Simulation summary

crystal  theory  remark  φBn [eV]  φBp [eV]
P-3m1 SiTe2(0001) on P63mc ZnO(0001)A  r2SCAN+rVV10 with HSE06 band edges  this method failed a lab check: a barrier's change between two metals on one substrate  -0.0229  2.54
Im-3m Mo(110) on F-43m BN(110)  r2SCAN+rVV10 with HSE06 band edges  this method failed a lab check: a barrier's change between two metals on one substrate  3.00  2.80
film of tetragonal Mo2B(001) on cubic BeS(100)  r2SCAN+rVV10 with HSE06 band edges  this method failed a lab check: a barrier's change between two metals on one substrate  1.58  2.50
film of pyrite-type CuS2(100) on cubic NaCl(100)  r2SCAN+rVV10 with HSE06 band edges  this method failed a lab check: a barrier's change between two metals on one substrate  4.11  2.57